First-principles data

According to DFT-PBE, Mg3ZnO4 (space group Imm2) (+2% uniaxial strain along [100], other dimensions held) has a hole mass (harmonic mean over directions) of 1.957 m_e, an energy relative to the unstrained cell of 2.311 meV/atom and a uniaxial stress, positive in tension of 3.482 GPa.

At the DFT-PBE level, alpha-Fe₂O₃ (space group R3̄c) shows a density of 5.214 g/cm³, a mean distance to the nearest neighbour of 1.915 Å, a lattice constant a of 5.041 Å, a lattice constant c of 13.87 Å and a mean distance from the Fe site to its 6 nearest neighbours of 2.045 Å. Experiment gives it a density of 5.25 g/cm³ (288 to 293 K) and a = 5.035, c = 13.72 Å (corundum).

At the PET-OMat-S (machine-learned potential) level, Co3Ni4Cu (space group P4mm) (-1% uniaxial strain along [100]) shows an energy relative to the unstrained cell of 0.864 meV/atom and a uniaxial stress, positive in tension of -2.578 GPa.

According to DFT-PBEsol, InAlN₂ (space group R3m) (remark: doubtful) has a static dielectric constant of 11.2.

At the GFN1-xTB (tight binding) level, GeSi₃ (space group P4̄m2) shows a volume of 22.6 Å³/atom.

At the DFT-PBE level, Ti₄SeTe₇ (space group P3m1) (remark: doubtful: it includes the strain energy of another functional's geometry) shows a formation energy of -0.66 eV/atom.

According to PBE+D3(BJ), W2Mo2S3Se5 (space group P3m1) has a formation energy of -0.75 eV/atom.

At the MACE-MPA-0+D3(BJ) (machine-learned potential) level, MgCdZn₃S₅ (space group R3m) shows a lowest optical phonon at the zone centre (negative if imaginary) of 36.64 cm⁻¹.

At the DFT-r2SCAN level, B2 RuAl (space group Pm-3m) (-1.2% uniaxial strain along [110]) shows a density of states within about 0.2 eV of the Fermi level of 0.740 states/eV per atom, a mean Fermi velocity of 5.887 10⁵ m/s, an energy relative to the unstrained cell of 1.919 meV/atom and a uniaxial stress, positive in tension of -3.882 GPa.

At the DFT (LDA) level, TaReS2Te2 (space group P3m1) shows a density of states within about 0.2 eV of the Fermi level of 0.864 states/eV per atom.

According to r²SCANh, GeMoN₂F₄ (space group Amm2) has a theoretical band gap of 3.74 eV.

At the DFT-PBE level, In₅PAs₂Sb₂ (space group R3m) (+2% (0001) biaxial strain, out-of-plane dimension fixed) shows a mean distance to the nearest neighbour of 2.729 Å, a shortest distance from P to its first shell of neighbours of 2.595 Å and a longest distance from P to its first shell of neighbours of 2.733 Å.